Compound & Space group & Case & Theory & Remark & Result \\
\hline
Si (elemental silicon) & Fd$\bar{3}$m & substitutional Ru on the Si site at the 30° Shockley partial dislocation, Burgers vector 1/6⟨112⟩, line along ⟨110⟩, glide plane (111), core structure: glide set, with its core atoms paired along the line, one defect per 15.4 Å of line & HSE06 on r2SCAN geometries & not checked against measurements & ground-state charge of the core-segregated defect with E$_{F}$ at the middle of the band gap 0.00 e; equilibrium charge state q in the bulk for E$_{F}$ = E$_{VBM}$ + E$_{g}$/2 0.00 e; charge transition level ε(0/-1) at the dislocation core, relative to the bulk VBM 0.81 eV; charge transition level ε(-1/-2) at the dislocation core, relative to the bulk VBM 1.05 eV \\
wurtzite CdS & P63mc & Mn on Cd's site & r2SCAN+rVV10 & - & unpaired electron number in the q = +1 state 4; unpaired electron number in the q = 0 state 5; local magnetic moment on the Mn atom in charge state +1, within its PAW sphere 4.03 μ_B; local magnetic moment on the Mn atom in charge state 0, within its PAW sphere 4.35 μ_B \\
intermediate in the aqueous cleavage of the Ge-O bond of GeH(SiH3)2-OH (a cluster model of SiGe) by OH⁻ & - & 3 further explicit waters, etchant at 1 mol/L, associative path; at this point: adduct & B3LYP-D4/C-PCM & - & Ge–O distance to the leaving group 2.082 Å \\
hydroxylated α-Al$_{2}$O$_{3}$(0001) surface with 15.3 bridging OH groups per nm² & - & band of the bend of OH bonded to two Al (mixed with the bend of OH bonded to two Al and Mo; the highest in wavenumber of 7 such; one mode per cell) at the reacting site before the step O-H* + (O)2MoF4* → (O)3MoF3* + HF (earlier: MoF6 binds at O-H and loses F as HF, then the grafted group loses F as HF to another O-H), in-plane cell area of 1.4 nm² & r2SCAN+rVV10 & - & relative weight of the specified vibration in the band 77 % \\
low quartz (silicon(IV) oxide) & - & nearest-neighbor $\mathrm{Zr_{Si}}$–$\mathrm{S_{O}}$ pair, charge +3, spin 1/2, about C1 symmetry, nucleus: O with 2 Si at 1.62 to 1.63 Å, 2.77 Å from the atom with the most spin & r2SCAN on HSE06 geometries & - & quadrupolar coupling constant χ of oxygen-17 -5.00 MHz; net unpaired spin inside the atomic Voronoi polyhedron 0.045 electrons \\
single Ti atom adsorbed on the Au(111) surface at a biaxial tensile strain of 3% & - & - & r2SCAN+rVV10 & this method missed its lab check on metal adatoms; the adatom is metastable, as it's lower once it enters or rearranges the surface; functionals disagree on its spin & E$_{ads}$ (vs. isolated atom, negative = bound) -3.925 eV \\
Al7 N8 Sc1 & Cm & point defect $\mathrm{Ca_{Al}}$, chemically ordered alloy, host site 2a with 4-fold N coordination, d$_{avg}$ = 1.91 Å, in the growth limit that most favors the defect, μ_Ca = -1.15 eV and μ_Al = -2.23 eV vs. the elements & r2SCAN with HSE06 band edges + a polaron self-interaction correction & the host itself is unstable; the chemical potentials are unsure; not converged with the cell's size; not checked against measurements & ΔE$_{f}$(q = 0) with the Fermi energy at the VBM 2.63 eV \\
rutile germanium(IV) oxide & P4$_{2}$/mnm & nearest-neighbor $\mathrm{N_{O}}$–$\mathrm{N_{O}}$ pair, charge +1, spin 1/2, about C1 symmetry, nucleus: N with 1 N at 1.44 Å and 2 Ge at 1.92 to 1.93 Å, part of the defect and with the most spin & DFT-HSE06 & this charge is never the stable one & N$_{p}$↑ − N$_{p}$↓ in the atom's PAW sphere 0.492 electrons \\
bare NiAl(110) & - & ordered monolayer of the amine C18H39N (R-NH2 → RNH2*, R = octadecyl) & optB88-vdW on rev-vdW-DF2 geometries & not checked against measurements; a small difference, which magnifies errors & differential reaction energy per molecule from 3.46 to 4.33 molecules/nm² (negative = favorable) -2.9 eV \\
polar orthorhombic hafnium(IV) oxide & Pca2$_{1}$ & nearest-neighbor $\mathrm{Si_{Hf}}$–$\mathrm{Mg_{Hf}}$ pair, charge -2, C1 symmetry, local vibrational mode: the highest of 2, mainly a stretch of O-Si & DFT-r2SCAN & its lab check passed, but had no case like this; the structure may be metastable in r2SCAN & change in harmonic wavenumber when the defect's silicon-28 atom is replaced by silicon-30 -4.7 cm^-1; change in harmonic vibrational frequency on ¹⁸O labelling of one ¹⁶O lying 1.68 Å from the Si of the defect -31.3 cm^-1 \\
Ru diffusion along the Σ11 symmetric tilt grain boundary of fcc Rh with boundary plane (113) and tilt axis [1$\bar{1}$0] & - & - & RPBE & the same calculation in r2SCAN missed its lab check; not relaxed in its magnetic state & ΔE(Ru_Rh–V_Rh) vs. the lowest-energy Ru configuration there 1.41 eV \\
zircon-type hafnium(IV) silicate & - & diffusion of the $\mathrm{S_{O}}$-$\mathrm{V_{O}}$ complex, path: the lowest for long-range travel, charge 0 & DFT-HSE06 & not checked against measurements & lowest principal value of the migration dipole tensor, P$_{saddle}$ − ⟨P$_{ground}$⟩ with the ground state averaged over its orientations (positive when it dilates the lattice) -9.4 eV; intermediate principal component of the activation elastic dipole, saddle point minus orientation-averaged ground state (positive if it expands the crystal) -1.1 eV; ΔP$_{max}$, largest principal elastic dipole of the transition state after subtracting the orientation-averaged ground-state dipole (positive for dilatation of the crystal) 24.7 eV \\
Al(CH$_{3}$)$_{2}$(a) → Al(CH$_{3}$)(a) + CH$_{3}$(a), RuAl(110), Al/Ru termination & - & - & optB88-vdW//rev-vdW-DF2 & the same calculation in rev-vdW-DF2 missed its lab check; no saddle, as the path falls straight to the products & maximum energy along the proposed reaction path, relative to the adsorbed reactant 0.00 eV \\
gaseous Mo(HCOO)I3 & - & - & r2SCAN-D4//ωB97X-D3(BJ) & the singlet is spin-contaminated, so the true gap may be twice this & ΔE$_{ST}$ (singlet minus triplet) 41.0 kJ mol⁻¹ \\
Al diffusion along the coincidence interface of Ir(111) with N-terminated TiN(111) & - & matched at 16:13 surface cells, rotated by 13.9°, TiN strained by 0.8% and 0.8% & RPBE & the same calculation in r2SCAN missed its lab check; an idealized interface & activation energy Q for diffusion parallel to [$\bar{1}$01], incl. any defect formation 1.60 eV; activation energy Q for diffusion parallel to [1$\bar{2}$1], incl. any defect formation 1.60 eV; minimum activation energy over directions, referenced to bulk diffusion -2.25 eV; segregation-corrected activation energy difference, Q$_{gb}$ + E$_{seg}$ − Q$_{bulk}$ (easiest direction) -3.02 eV \\
gaseous Te(OH)(OEt) & - & name: ethoxo(hydroxo)tellurium & binary-encounter-Bethe (BEB) theory on Hartree-Fock orbitals with an ωB97M-V threshold & this method missed its lab check & maximum total electron-impact ionization cross section 12.9 Å² \\
one C atom on free-standing graphene with a divacancy rebuilt as three pentagons and three heptagons & - & - & RPBE-D3(0) on r2SCAN+rVV10 geometries & r2SCAN+rVV10 missed the one such barrier measured; bonds of the sheet break open; may not be converged; only between two bound sites, not for getting free; leaving the opening costs more; changing places with one of the sheet's atoms may be far easier; partly strain, at r2SCAN+rVV10's lattice constant & energy barrier from its landing spot through the sheet to the opposite side 0.71 eV \\
amorphous In-Zn oxide (In:Zn = 1:1) & - & O atom (of a hydroxyl; neighbours Zn at 2.06 Å (which has 5 O), Zn at 2.14 Å (6 O), In at 2.18 Å (6 O); H at 0.972 Å; 0.97 Å from the defect) at interstitial H (charge +1; as a hydroxyl; nearest metals Zn at 2.5 Å, Zn at 2.5 Å, Zn at 2.5 Å, In at 2.7 Å and In at 2.8 Å) & HSE06 on r2SCAN geometries & such values missed their lab check; a learned potential made the glass; includes a lasting rearrangement of the glass & ¹⁷O quadrupolar coupling constant C_Q -6.50 MHz; η (EFG) 0.02 \\
clean (110) surface of InP & - & C atom (bonded to 3 H and Si; one of 3 alike) of intact adsorbed SiMe3Cl, adsorbed at an areal density of 0.68/nm² & PBEsol ΔSCF on r2SCAN+rVV10 geometries & its lab check passed, but had no case like this & BE(C 1s) relative to E$_{vac}$ of the surface prior to adsorption (single-line experimental calibration) 289.87 eV \\
Pt (platinum) & Fm$\bar{3}$m & W solute substituting for Pt at the 60° dislocation with Burgers vector 1/2⟨110⟩, b = 1/2⟨110⟩, line direction ⟨110⟩, slip plane (111), defect spacing of 8.3 Å along the line & RPBE on PBEsol geometries & the same calculation in r2SCAN missed its lab check in other metals; only the best place tried, as it's hardly bound or is repelled & binding energy to the dislocation (positive = attractive) -0.01 eV \\
amorphous oxide with a metal composition of In:Ga:Zn = 2:1:2 & - & O atom (bonded to 3 In and 1 Zn; 2.97 Å from the defect) at interstitial H (charge +1; as a hydroxyl; nearest metals Zn at 2.4 Å, Zn at 2.4 Å, In at 2.5 Å, In at 2.6 Å and Ga at 2.7 Å) & DFT-r2SCAN & not checked against measurements; a learned potential made the glass; without the cell's charged background, about 0.2 eV higher per unit of positive charge; with the core hole its sign may differ & initial-state chemical shift of the O 1s binding energy from its mean in the defect-free film 0.31 eV; O 1s BE shift (initial state only, same atom, defective minus pristine) 0.27 eV \\
amorphous oxide with a metal composition of In:Ga:Zn = 1:1:2 & - & Zn atom (bonded to 4 O; 3.67 Å from the defect) at an O vacancy (charge 0; the missing O was bonded to 2 In and 1 Ga; nearest metals Ga at 1.5 Å, In at 1.7 Å, In at 2.2 Å, Ga at 3.3 Å and Ga at 3.5 Å) & LAK on r2SCAN geometries & such values missed their lab check; a learned potential made the glass & ⁶⁷Zn C_Q 23.0 MHz \\
an extra Ru atom in amorphous GeSe & - & charge 0, mean over cells' lowest sites & r2SCAN+rVV10 on r2SCAN geometries & not checked against measurements; a learned potential made the glass & incorporation energy with respect to bulk Ru -0.58 eV; insertion energy relative to an isolated Ru atom -7.25 eV \\
otherwise H-covered Ge(001)-2×1 & - & reaction CH2CH(CH3)2* → H* + CH2C(CH3)2(g) (β-hydride elimination; the group's β H atom goes to the Ge atom that bore the alkyl) at the two atoms of one dimer (Ge-CH2CH(CH3)2 and Ge-H), 2.56 nm² cell & transition-state theory on RPBE//r2SCAN+rVV10 & not checked against measurements & log k (base 10, s⁻¹), 300 °C -8.6; log k (base 10, s⁻¹), 400 °C -5.2; log k (base 10, s⁻¹), 500 °C -2.7 \\